DFT results

SiFN(CH3)2 adsorbed on Si-terminated CoSi2(111) was studied in rev-vdW-DF2, where its shortest adsorbate-to-substrate N–Si bond distance equals 2.05 Å, its shortest adsorbate-to-substrate Si–Co bond distance equals 2.17 Å, its minimum Si-Si bond length between adsorbate and surface equals 2.36 Å, its longest C-N bond length in the adsorbate equals 1.49 Å, its internal N-Si bond length of the adsorbate equals 1.86 Å and its internal Si-F bond length of the adsorbate equals 1.62 Å.
Within rev-vdW-DF2, SiH$_2$OCH(CH$_2$N(CH$_3$)$_2$)(CH$_3$) on NiSi(111) with mixed Ni–Si termination is found to have a shortest adsorbate-to-substrate N–Si bond distance of 2.13 Å, a shortest adsorbate-to-substrate O–Si bond distance of 1.98 Å, a shortest adsorbate-to-substrate Si–Ni bond distance of 2.18 Å, a minimum Si-Si bond length between adsorbate and surface of 2.93 Å, a C-C bond length of the adsorbed species of 1.52 Å and a longest C-N bond length in the adsorbate of 1.50 Å.